DFT results

A Cr-on-Si substitution (Cr_Si) in 3C-SiC (neutral, 2 unpaired electrons) was studied in r2SCAN + T-matrix (remark: not checked against measurements; leaves out scattering by the defect's spin or reorientation), where its phonon-scattering resonance frequency f_res equals 6.6 THz.